Calculated properties

With r2SCAN meta-GGA, we obtain for an O atom (bonded to 2 In, 1 Ga and 1 Zn; 3.62 Å from the defect) at interstitial H (charge +1; as a hydroxyl; nearest metals In at 2.6 Å, In at 2.7 Å, Zn at 3.0 Å, Zn at 3.6 Å and Zn at 3.8 Å) in amorphous InGaZnO4 with a low mass density of 4.75 g cm⁻³ (remark: such values missed their lab check; a learned potential made the glass) a ¹⁷O quadrupole coupling constant (C_Q) of -4.15 MHz and an electric field gradient asymmetry parameter of 0.77. With r2SCAN meta-GGA, we obtain for an O atom (bonded to 1 In, 1 Ga and 1 Zn at 1.87 to 2.20 Å) in amorphous In-Ga-Zn oxide (In:Ga:Zn = 1:2:1) (defect-free, quenched sample 1) (remark: such values missed their lab check; a learned potential made the glass) a ¹⁷O quadrupole coupling constant (C_Q) of 4.52 MHz and an electric field gradient asymmetry parameter of 0.33. With r2SCAN meta-GGA, we obtain for an O atom (bonded to 1 In, 1 Ga and 1 Zn; 2.73 Å from the defect) at an O vacancy holding one H (charge -1; as H on metal; the missing O was bonded to 1 In, 1 Ga and 1 Zn; nearest metals Zn at 1.5 Å, Ga at 1.6 Å, In at 2.4 Å, Ga at 3.1 Å and Zn at 3.3 Å) in a-In–Ga–Zn–O with cation ratio In:Ga:Zn = 1:3:2 (remark: such values missed their lab check; a learned potential made the glass; the structure isn't a minimum in HSE06; metals trap two of the electrons, and in HSE06 such forms are almost never as stable as charge +1) a ¹⁷O quadrupole coupling constant (C_Q) of 4.00 MHz and an electric field gradient asymmetry parameter of 0.68. With r2SCAN meta-GGA, we obtain for an O atom (bonded to 3 In and 1 Zn; 3.53 Å from the defect) at an O vacancy (charge 0; the missing O was bonded to 4 In; nearest metals In at 1.7 Å, In at 2.2 Å, In at 2.3 Å, In at 2.6 Å and Zn at 3.1 Å) in amorphous In-Zn oxide (In:Zn = 1:1) (remark: such values missed their lab check; a learned potential made the glass; includes a lasting rearrangement of the glass) a ¹⁷O quadrupole coupling constant (C_Q) of -2.22 MHz and an electric field gradient asymmetry parameter of 0.09. Calculations on an O atom (bonded to 4 In; 3.99 Å from the defect) at an O vacancy (charge 0; the missing O was bonded to 2 In and 1 Ga; nearest metals In at 1.5 Å, In at 1.6 Å, Ga at 2.9 Å, Ga at 3.1 Å and In at 3.4 Å) in amorphous In-Ga-Zn oxide (In:Ga:Zn = 3:1:2) with HSE06 on r2SCAN geometries (remark: such values missed their lab check; a learned potential made the glass; it may ionize in a larger cell; includes a lasting rearrangement of the glass; the sign means little, as η is near 1) yield a ¹⁷O quadrupole coupling constant (C_Q) of 1.84 MHz. With HSE06 on r2SCAN geometries, we obtain for an O atom (bonded to 2 In and 1 Zn; to 3 In and 1 Zn without the defect; 2.79 Å from the defect) at an O vacancy (charge 0; the missing O was bonded to 3 In and 1 Ga; nearest metals Ga at 1.8 Å, In at 2.0 Å, In at 2.4 Å, In at 2.5 Å and Ga at 3.5 Å) in a-In–Ga–Zn–O with cation ratio In:Ga:Zn = 2:1:2 (remark: such values missed their lab check; a learned potential made the glass) a ¹⁷O quadrupole coupling constant (C_Q) of 4.32 MHz. With LAK on r2SCAN geometries, we obtain for an O atom (bonded to 3 In at 2.08 to 2.19 Å) in a-In–Ga–Zn–O with cation ratio In:Ga:Zn = 10:1:1 (pristine structure from quench run 3) (remark: such values missed their lab check; a learned potential made the glass) a ¹⁷O quadrupole coupling constant (C_Q) of 5.45 MHz. With LAK on r2SCAN geometries, we obtain for an O atom (bonded to 3 In and 1 Ga; to 2 In and 1 Ga without the defect; 2.56 Å from the defect) at interstitial H (charge -1; as a hydroxyl; nearest metals Ga at 2.4 Å, In at 2.6 Å, In at 2.7 Å, In at 3.2 Å and In at 3.2 Å) in a-In–Ga–Zn–O with cation ratio In:Ga:Zn = 2:2:1 (remark: such values missed their lab check; a learned potential made the glass; metals trap two of the electrons, and in HSE06 such forms are almost never as stable as charge +1; includes a lasting rearrangement of the glass; the sign means little, as η is near 1) a ¹⁷O quadrupole coupling constant (C_Q) of -4.68 MHz. With r2SCAN with semicore states, we obtain for an O atom (bonded to 1 In and 3 Zn at 1.88 to 2.38 Å) in amorphous In-Ga-Zn oxide (In:Ga:Zn = 1:1:2) (defect-free, quenched sample 6) (remark: such values missed their lab check; a learned potential made the glass) a ¹⁷O quadrupole coupling constant (C_Q) of 1.11 MHz. Calculations on an O atom (bonded to 1 Ga and 3 Zn; 2.63 Å from the defect) at an O vacancy holding one H (charge -1; as H on metal; the missing O was bonded to 1 Ga and 3 Zn; nearest metals Ga at 1.7 Å, Zn at 2.0 Å, Zn at 2.5 Å, Zn at 2.6 Å and Zn at 3.3 Å) in a-In–Ga–Zn–O with cation ratio In:Ga:Zn = 1:1:4 with r2SCAN meta-GGA (remark: such values missed their lab check; a learned potential made the glass; it may ionize in a larger cell; metals trap two of the electrons, and in HSE06 such forms are almost never as stable as charge +1; includes a lasting rearrangement of the glass) yield a ¹⁷O quadrupole coupling constant (C_Q) of -2.93 MHz and an electric field gradient asymmetry parameter of 0.68. With HSE06 on r2SCAN geometries, we obtain for an O atom (bonded to 1 Ga and 2 Zn; 1.49 Å from the defect) at interstitial H (charge -1; as a hydroxyl; nearest metals Ga at 2.4 Å, Zn at 2.5 Å, In at 2.6 Å, Zn at 2.7 Å and Ga at 3.1 Å) in amorphous In-Ga-Zn oxide (In:Ga:Zn = 2:1:1) (remark: such values missed their lab check; a learned potential made the glass; metals trap two of the electrons, and in HSE06 such forms are almost never as stable as charge +1; includes a lasting rearrangement of the glass) a ¹⁷O quadrupole coupling constant (C_Q) of 3.75 MHz. Calculations on an O atom (bonded to 2 In, 1 Ga and 1 Zn at 1.94 to 2.22 Å) in a-In–Ga–Zn–O with cation ratio In:Ga:Zn = 5:1:6 (pristine structure from quench run 2) with r2SCAN meta-GGA (remark: such values missed their lab check; a learned potential made the glass) yield a ¹⁷O quadrupole coupling constant (C_Q) of -1.28 MHz and an electric field gradient asymmetry parameter of 0.72. With r2SCAN meta-GGA, we obtain for an O atom (bonded to 1 In and 3 Zn; 2.43 Å from the defect) at an O vacancy holding one H (charge +1; as H on metal; the missing O was bonded to 3 In; nearest metals In at 2.0 Å, In at 2.5 Å, Zn at 2.8 Å, In at 2.9 Å and In at 3.3 Å) in amorphous In-Ga-Zn oxide (In:Ga:Zn = 4:2:3) (remark: such values missed their lab check; a learned potential made the glass) a ¹⁷O quadrupole coupling constant (C_Q) of 3.38 MHz and an electric field gradient asymmetry parameter of 0.87. Calculations on an O atom (bonded to 2 In and 1 Ga at 1.83 to 2.24 Å) in a-In–Ga–Zn–O with cation ratio In:Ga:Zn = 2:3:1 (pristine structure from quench run 1) with r2SCAN with semicore states (remark: such values missed their lab check; a learned potential made the glass) yield a ¹⁷O quadrupole coupling constant (C_Q) of 4.51 MHz. Calculations on an O atom (bonded to 4 Zn; 3.18 Å from the defect) at an O vacancy holding one H (charge -1; as H on metal; the missing O was bonded to 1 In and 3 Zn; nearest metals Zn at 1.5 Å, Zn at 1.7 Å, Zn at 1.8 Å, Zn at 2.6 Å and Zn at 2.9 Å) in non-crystalline In-Zn oxide of metal composition In:Zn = 1:3 with r2SCAN meta-GGA (remark: such values missed their lab check; a learned potential made the glass; metals trap two of the electrons, and in HSE06 such forms are almost never as stable as charge +1) yield a ¹⁷O quadrupole coupling constant (C_Q) of 2.09 MHz and an electric field gradient asymmetry parameter of 0.15. Calculations on an O atom (bonded to 2 Ga and 1 Zn; 3.27 Å from the defect) at interstitial H (charge -1; as a hydroxyl; nearest metals Ga at 2.4 Å, In at 2.4 Å, Ga at 2.6 Å, Ga at 2.7 Å and Ga at 3.3 Å) in a-In–Ga–Zn–O with cation ratio In:Ga:Zn = 1:4:1 with HSE06 on r2SCAN geometries (remark: such values missed their lab check; a learned potential made the glass; metals trap two of the electrons, and in HSE06 such forms are almost never as stable as charge +1; includes a lasting rearrangement of the glass) yield a ¹⁷O quadrupole coupling constant (C_Q) of 6.41 MHz.